Calculated properties

| Crystal | Symmetry | Case | Theory | Remark | Result |
|---|---|---|---|---|---|
| tetragonal Pt2Si | - | +0.5% biaxial strain in the (001) plane | r2SCAN meta-GGA | - | electronic density of states near the Fermi level (within about 0.2 eV) 0.252 states/eV per atom; average vF 10.49 10⁵ m/s; energy difference ΔE with respect to the unstrained lattice 0.746 meV/atom; average of the two in-plane principal stresses (tension taken as positive) 1.518 GPa |
| tetragonal PdAuAg6 | P4/mmm | -3% uniaxial strain along [001] | DFT (PBEsol) | - | electronic density of states near the Fermi level (within about 0.2 eV) 0.239 states/eV per atom; energy difference ΔE with respect to the unstrained lattice 2.714 meV/atom; longitudinal stress in uniaxial tension (+) or compression (−) -1.648 GPa |
| rhombohedral MgAl | R-3m | - | r2SCAN meta-GGA | - | electronic density of states near the Fermi level (within about 0.2 eV) 0.380 states/eV per atom; average vF 12.45 10⁵ m/s |
| fcc Ca | Fm-3m | - | DFT (PBEsol) | - | electronic density of states near the Fermi level (within about 0.2 eV) 1.268 states/eV per atom; average vF 3.684 10⁵ m/s; Drude plasma energy ħω_p averaged over directions 4.284 eV; direction-averaged resistivity scaling figure of merit (ρ0λ) 11.78 10⁻¹⁶ Ω m² |
| cubic Ba2ZrRuO6 | Fm-3m | - | optB88-vdW | - | electronic density of states near the Fermi level (within about 0.2 eV) 0.277 states/eV per atom; degree of spin polarisation around EF -92.44 %; maximum site-projected spin moment 1.334 Bohr magnetons |
| PtPdNi2Si4 | Pm | -1% biaxial strain in the (001) plane | DFT (PBEsol) | - | electronic density of states near the Fermi level (within about 0.2 eV) 0.312 states/eV per atom |
| orthorhombic CrWN2 | Pmm2 | +2% uniaxial strain along [010] | PW91 | - | electronic density of states near the Fermi level (within about 0.2 eV) 0.650 states/eV per atom; average vF 3.301 10⁵ m/s |
| PbHgSSe | Pmm2 | at 3 GPa | PBE+D3 | - | electronic density of states near the Fermi level (within about 0.2 eV) 0.214 states/eV per atom; average vF 7.308 10⁵ m/s |
| TiCu | P-6m2 | - | r2SCAN meta-GGA | - | electronic density of states near the Fermi level (within about 0.2 eV) 1.103 states/eV per atom; average vF 2.899 10⁵ m/s |
| tetragonal HgPb2 | I4/mcm | - | optB86b-vdW | - | electronic density of states near the Fermi level (within about 0.2 eV) 0.481 states/eV per atom |
| orthorhombic ordered Si2.5Ge0.5C2 | Imm2 | -0.75% biaxial strain in the (001) plane | SCAN | - | electronic density of states near the Fermi level (within about 0.2 eV) 0.079 states/eV per atom |
| trigonal ZnPtSe2 | P-3m1 | - | DFT (PBE) | - | electronic density of states near the Fermi level (within about 0.2 eV) 0.518 states/eV per atom; average vF 5.087 10⁵ m/s |
| tetragonal Th2Cu | I4/mcm | - | DFT-LDA | - | electronic density of states near the Fermi level (within about 0.2 eV) 1.168 states/eV per atom |
| FeCoNi2 | Pmmm | -3% biaxial strain in the (001) plane, other dimensions held | revPBE | - | electronic density of states near the Fermi level (within about 0.2 eV) 0.799 states/eV per atom; average vF 2.959 10⁵ m/s; degree of spin polarisation around EF -61.03 %; maximum site-projected spin moment 2.577 Bohr magnetons |
| trigonal VMoSe3Te | P3m1 | on the lattice of WMoSe3Te | DFT (PBE) | doubtful | electronic density of states near the Fermi level (within about 0.2 eV) 0.218 states/eV per atom; degree of spin polarisation around EF -33.79 % |
| AgAl | P-6m2 | -2% biaxial strain in the (0001) plane | PBE+SOC | - | electronic density of states near the Fermi level (within about 0.2 eV) 0.236 states/eV per atom; average vF 9.829 10⁵ m/s |
| rhombohedral BiRuO3 | R3m | - | AM05 | - | electronic density of states near the Fermi level (within about 0.2 eV) 0.669 states/eV per atom; maximum site-projected spin moment 0.000 Bohr magnetons |
| MgIr2Si | Fm-3m | - | WC | doubtful: the average over energy may be far from the value at the Fermi level itself, and can even change the other way | electronic density of states near the Fermi level (within about 0.2 eV) 0.412 states/eV per atom; average vF 3.126 10⁵ m/s |
| Cd2FeO6 | - | 2D form | BLYP | doubtful: the run may have ended in a false, metastable or unconverged electronic or spin state | electronic density of states near the Fermi level (within about 0.2 eV) 1.093 states/eV per atom; degree of spin polarisation around EF 5.22 %; maximum site-projected spin moment 2.174 Bohr magnetons |
| CsCl-type RuHf | - | - | DFT-LDA | - | electronic density of states near the Fermi level (within about 0.2 eV) 0.243 states/eV per atom; average vF 7.249 10⁵ m/s; shear modulus (VRH average) 104.3 GPa; Young's modulus (Voigt–Reuss–Hill average) 271.4 GPa; single-crystal elastic constant C11 414.2 GPa; single-crystal elastic constant C12 134.2 GPa |
| trigonal ZrNbCN | P3m1 | - | DFT (PBEsol) | - | electronic density of states near the Fermi level (within about 0.2 eV) 0.201 states/eV per atom; average vF 4.850 10⁵ m/s |
| orthorhombic ZrV2Nb2N5 | Imm2 | - | DFT (PBE) | - | electronic density of states near the Fermi level (within about 0.2 eV) 0.567 states/eV per atom |
| rhombohedral GeBiGaTe4 | R3m | - | DFT-LDA | - | electronic density of states near the Fermi level (within about 0.2 eV) 0.276 states/eV per atom |
| hexagonal Zn2PH | P-6m2 | at 6 GPa | r2SCAN meta-GGA | doubtful: the average over energy may be far from the value at the Fermi level itself, and can even change the other way | electronic density of states near the Fermi level (within about 0.2 eV) 0.032 states/eV per atom |